Simulation summary

* Ba3Zn5Sc2O11 (F-43m): r²SCAN Vzz(Ba) -8.67 ×10²¹ V/m², asymmetry parameter η of the Ba EFG tensor 0.55, modulus of the barium nuclear quadrupole coupling e²Qq/h 49.5 MHz, Ba NQR frequency ν_NQR (highest line) 25.9 MHz, Vzz(Sc) -0.84 ×10²¹ V/m², asymmetry parameter η of the Sc EFG tensor 0.00
* Zn2KRb3F9 (P-3m1): r²SCAN total magnetic moment per atom 0.07 μB per atom
* Zn3Cu6Si (P21/m): r²SCAN worst-axis ρ0λ 15.6 ×10⁻¹⁶ Ω m²
* Y6PoO12 (R-3): r2SCAN shifted to the HSE06 gap n∞ 2.00, electronic dielectric constant 3.98, refractive index at a wavelength of 589 nm 2.06, long-wavelength refractive-index anisotropy 0.033, birefringence at 589 nm 0.026, Abbe's number 18
* GaCo2Ti2 (P4/mbm): r²SCAN Ti–Co nearest-neighbor distance 2.42 Å, Co–Ga nearest-neighbor distance 2.64 Å
* FeTa4Ge (P4/mcc): r²SCAN ⟨V_Bader⟩(Ta) 16.5 Å^3, ⟨V_Bader⟩(Fe) 14.3 Å^3, ⟨V_Bader⟩(Ge) 17.7 Å^3
* LaYAl6 (P-6m2): r²SCAN calculated Eg 0.00 eV
* SrMgPt (P-62m): r²SCAN N_4d(EF) of Sr in states/(eV·Sr atom) 0.34, N_5d(EF) of Pt in states/(eV·Pt atom) 0.11
* Sc6SiAs2Se3 (C2/m): r²SCAN elastic stiffness constant C46 -7.6 GPa
* ZnBa2TeS5 (Cmc21): HSE calculated Eg 1.12 eV
* K2NaAsI6 (R3): r2SCAN+rVV10 modulus of the arsenic nuclear quadrupole coupling e²Qq/h 2.42 MHz, As NQR frequency ν_NQR (highest line) 1.21 MHz
* Mg2Pd5Au5 (C2/m): r²SCAN formation energy -0.40 eV atom⁻¹
* PaAuCl6 (P-1): r2SCAN+rVV10 V/N 28.1 Å3/atom
* Cu5CaGe2 (Immm): r²SCAN V/N 15.4 Å3/atom
* Er2Si2O7 (C2/m): r2SCAN shifted to the HSE06 gap (remark: 4f levels left out) threshold energy for direct absorption of 1 per micrometer 7.33 eV, calculated absorption edge offset above Eg 0.74 eV, threshold energy for direct absorption of 10 per micrometer 7.92 eV, direct contribution to the absorption coefficient at 589 nm 0.00 per μm, ideal solar cell efficiency η (thickness L = 0.5 μm, direct absorption) 0.0 %
* KNpO11N3 (C2/c): r2SCAN+U calculated Eg 1.99 eV
* CrLiRb2Cl6 (P-3m1): r2SCAN+U+rVV10 electron effective mass m* 4.20 mₑ
* Mn (I4/mmm): r²SCAN number of 3d electrons per manganese atom in filled states 5.6, band center ε_3d − EF of occupied Mn states -3.59 eV
* Sr2Ge2S5 (P21/c): r²SCAN rate of change of the band gap with pressure 11.1 meV/GPa, calculated band gap volume deformation potential -0.41 eV, calculated volume deformation potential of the minimum direct band gap -0.36 eV, bulk modulus under hydrostatic loading 36.8 GPa
* CoNi3 (I4/mmm): r²SCAN free-carrier plasma frequency 6.74 eV, RMS Fermi velocity 3.94 ×10⁵ m/s, resistivity–mean free path product (ρλ) 5.87 ×10⁻¹⁶ Ω m², plasma frequency along the direction where it is lowest 6.48 eV, maximum plasma energy ħω_p 6.87 eV, ρλ along the most favorable axis 5.47 ×10⁻¹⁶ Ω m²
* C10H11NO2S (P-1): r2SCAN+rVV10 shifted to the HSE06 gap refractive index at 589 nm for light polarized at 52° to a 1.65, refractive index at 589 nm for light polarized at 40° to a 1.88, refractive index for 589 nm light polarised at an angle of 26° to the b-axis 1.90
* Ca2Ti6O11N2 (Cm): r²SCAN electron density-of-states effective mass 2.8 mₑ, effective density of states for electrons at T = 300 K 1.2e+20 cm^-3, gap to the next-higher conduction band 0.35 eV, effective hole mass 17 mₑ, valence-band density-of-states effective mass 18 mₑ, effective density of states in the valence band at 300 K 1.8e+21 cm^-3
* Sc2I3Br (C2/m): HSE calculated Eg 0.37 eV
* Au6AgCuBa2 (C2/m): r²SCAN total DOS at the Fermi energy calculated with SOC 0.30 per eV per atom